Calculated properties

HfNi2Ru4Zn (Amm2), -0.75% biaxial strain in the (001) plane | HSE06 hybrid DFT | density of states within about 0.2 eV of the Fermi level 0.634 states/eV per atom | energy relative to the unstrained cell 1.656 meV/atom | mean in-plane stress, positive in tension -2.492 GPa
CoFe5 intermetallic (Amm2), uniaxial [100] strain of +1.6% | DFT (PBEsol) (remark: doubtful) | density of states within about 0.2 eV of the Fermi level 1.168 states/eV per atom | spin polarisation near the Fermi level 5.12 % | largest spin moment on one atom 1.000 μB | energy relative to the unstrained cell 3.728 meV/atom | uniaxial stress, positive in tension 7.385 GPa
ZrWS3Se (Pm) | GFN1-xTB (tight binding) (remark: doubtful: it relaxed to a cell whose proportions differ from the given one's by over 8%) | density of states within about 0.2 eV of the Fermi level 0.876 states/eV per atom
TaPtS2Se2 (P2/m), under an applied pressure of 8 GPa | OFR2 | density of states within about 0.2 eV of the Fermi level 0.568 states/eV per atom
K2Li2CuPdS4 (Cm) | DFT (PBEsol) | density of states within about 0.2 eV of the Fermi level 0.237 states/eV per atom
LaAuSn intermetallic (P6_3mc) | DFT-LDA (remark: doubtful: the average over energy may be far from the value at the Fermi level itself, and can even change the other way) | density of states within about 0.2 eV of the Fermi level 0.219 states/eV per atom
Cd2GeSiAs4 (I-42m) | r2SCAN meta-GGA | density of states within about 0.2 eV of the Fermi level 0.127 states/eV per atom
Mn5Co (Cmmm) | DFT (PBEsol) (remark: doubtful: the run may have ended in a false, metastable or unconverged electronic or spin state) | density of states within about 0.2 eV of the Fermi level 1.521 states/eV per atom
Mo3Mn5 intermetallic (P4/mmm) | LDA (VWN) | density of states within about 0.2 eV of the Fermi level 1.460 states/eV per atom | spin polarisation near the Fermi level 48.20 % | largest spin moment on one atom 1.568 μB
ordered Ca3Al0.5Ga0.5O (Fm-3m) | DFT (PBEsol) | density of states within about 0.2 eV of the Fermi level 0.738 states/eV per atom
Ti3Cu4SiGe (P-6), in the unit cell of Hf3Cu4SiGe | r2SCAN-L | density of states within about 0.2 eV of the Fermi level 0.528 states/eV per atom
In2S2Te (R3m) | HSE06+D3(BJ) | density of states within about 0.2 eV of the Fermi level 0.165 states/eV per atom
B4N2PAs (P3m1) | MS-PBEl | density of states within about 0.2 eV of the Fermi level 0.043 states/eV per atom
LuZrInAl intermetallic (P4mm) | r2SCAN meta-GGA | density of states within about 0.2 eV of the Fermi level 0.894 states/eV per atom | mean Fermi velocity 3.252 10⁵ m/s
NbMoCu3Al3 intermetallic (Pmm2), uniaxial [001] strain of +2.4% | HSE12 | density of states within about 0.2 eV of the Fermi level 0.302 states/eV per atom
Ti6O (P-31m), +2% uniaxial strain along [0001] | HSE06 hybrid DFT | density of states within about 0.2 eV of the Fermi level 0.477 states/eV per atom
YSc2SiC (P4/mmm) | WC | density of states within about 0.2 eV of the Fermi level 0.464 states/eV per atom
Hf2ZrO (hafnium zirconium oxide) (Cc) | r2SCAN meta-GGA | density of states within about 0.2 eV of the Fermi level 0.304 states/eV per atom
RuCoAg2Al6 (P3m1), -3.6% biaxial strain in the (10-10) plane | DFT-LDA | density of states within about 0.2 eV of the Fermi level 0.350 states/eV per atom
PtAgF6 (R-3), +3% uniaxial strain along [1-100] | r2SCAN meta-GGA | density of states within about 0.2 eV of the Fermi level 1.000 states/eV per atom | energy relative to the unstrained cell 0.408 meV/atom | uniaxial stress, positive in tension 0.549 GPa
Sr2BiI (strontium bismuth iodide) (P4/mmm), in the unit cell of Ca2BiI | r2SCAN meta-GGA | density of states within about 0.2 eV of the Fermi level 0.095 states/eV per atom | shear modulus (Hill average) 22.14 GPa | Young's modulus (Hill average) 57.78 GPa | elastic constant C11 69.75 GPa | elastic constant C12 52.63 GPa | elastic constant C13 11.24 GPa
Hf2MoIn intermetallic (P4/mmm) | HSE06 hybrid DFT | density of states within about 0.2 eV of the Fermi level 0.350 states/eV per atom | mean Fermi velocity 6.078 10⁵ m/s
Hf2V intermetallic (C2/m) | HSE06 hybrid DFT | density of states within about 0.2 eV of the Fermi level 0.537 states/eV per atom
Sn3Ga intermetallic (Pm-3m) | r2SCAN meta-GGA | density of states within about 0.2 eV of the Fermi level 0.521 states/eV per atom | elastic constant C11 49.63 GPa | elastic constant C12 51.84 GPa | elastic constant C44 10.93 GPa
SrZrSb (strontium zirconium antimonide) (I4/mmm), (001) plane strained biaxially by +3.6% | LDA (VWN) | density of states within about 0.2 eV of the Fermi level 1.125 states/eV per atom
Ni2IrPtCu2Al2 (P-4m2) | SG4 | density of states within about 0.2 eV of the Fermi level 0.579 states/eV per atom
Cr3Ni intermetallic (Cmmm) | MS-PBEl | density of states within about 0.2 eV of the Fermi level 0.865 states/eV per atom | mean Fermi velocity 3.363 10⁵ m/s
CoPt2Cu2 (P-3m1) | DFT (PBEsol) | density of states within about 0.2 eV of the Fermi level 0.802 states/eV per atom | spin polarisation near the Fermi level -53.59 % | largest spin moment on one atom 1.869 μB
YAgCuSn intermetallic (F-43m) | HSE06 hybrid DFT | density of states within about 0.2 eV of the Fermi level 0.244 states/eV per atom
CoCu3Al4 intermetallic (P4/mmm) | DFT-LDA | density of states within about 0.2 eV of the Fermi level 0.355 states/eV per atom | largest spin moment on one atom 0.000 μB
ordered Ta0.5Nb0.5Pt4 (Cmmm) | HSE06 hybrid DFT (remark: doubtful: the average over energy may be far from the value at the Fermi level itself, and can even change the other way) | density of states within about 0.2 eV of the Fermi level 0.752 states/eV per atom
AuBiS2 (gold bismuth sulfide) (R-3m), in the unit cell of AgBiS2 | vdW-DF-cx | density of states within about 0.2 eV of the Fermi level 0.163 states/eV per atom | mean Fermi velocity 4.805 10⁵ m/s